Crystal; Symmetry; Case; Method; Remark; E_surf [J/m²]
Hf2Nb2CN2; Imm2; (100) surface, 8.8 Å film; HSE06; doubtful: it includes the strain energy of another functional's geometry; 1.8
tetragonal Ta₃Ni₄; I4/mmm, No. 139; (100) surface plane, thickness t = 6.3 Å; r2SCAN; -; 3.1
tetragonal Rb₂K₂OBr₂; I4/mmm, No. 139; (001) surface plane, thickness t = 8.6 Å; HSE06; -; 0.1
tetragonal Fe₃Co₂; I4/mmm, No. 139; (001) surface plane, thickness t = 21.1 Å; HSE06; doubtful: it includes the strain energy of another functional's geometry; 2.5
BeSiSb2; I-42d; (110) surface, 10.2 Å film; SevenNet-l3i5+D3(BJ) (machine-learned potential); -; 0.8
tetragonal TiVCrMn; P4mm, No. 99; (110) surface plane, thickness t = 6.1 Å; r2SCAN; doubtful: the cells may be in different spin or electronic states, so their differences needn't come from the stated change; 2.0
Mg3Pt7; C2/m; (100) surface, 20.8 Å film; PBEsol; -; 1.6
tetragonal Y₄Ru₃Ni; I4/mmm, No. 139; (100) surface plane, thickness t = 9.5 Å; HSE06; doubtful: it includes the strain energy of another functional's geometry; 1.6
tetragonal FeNbGe₂; P4/nmm, No. 129; (100) surface plane, thickness t = 7.2 Å; HSE06; doubtful: it includes the strain energy of another functional's geometry; 2.2
WMn2Si; Fm-3m; (110) surface, 6.1 Å film; HISS; doubtful: it includes the strain energy of another functional's geometry; 1.7
IrPt; R-3m; (10-11) surface, 4.7 Å film; r2SCAN; -; 2.2
tetragonal Zr₂TiGa₂; P4/mbm, No. 127; (101) surface plane, thickness t = 8.3 Å; HSE06; doubtful: it includes the strain energy of another functional's geometry; 2.2